formula  symmetry  method  formation energy [eV/atom]
Ti4Nb2N7  P-3m1  DFT-r2SCAN  -1.49
Mg$_4$Pd$_3$Sb$_4$  P$\bar{4}$3m  DFT-r2SCAN  -0.58